First-principles data

Task: estimate the HSE06 with spin–orbit coupling result for free holes in WSe2 [No. 187].
Answer: largest ratio of power factor to scattering time at 300 K 9.9 ×10¹⁰ W/(m K² s), largest ratio of power factor to scattering time at 600 K 21 ×10¹⁰ W/(m K² s) and largest ratio of power factor to scattering time at 900 K 32 ×10¹⁰ W/(m K² s)

Q: What does DFT (r2SCAN) give for NiMnCaP2 [No. 119]?
A: The paramagnetic Curie temperature θp is 354 K.